Calculated properties

We ran DFT-r2SCAN on AlCuPdNi (F-43m, No. 216) and found that its volume per atom is 12.5 Å3/atom.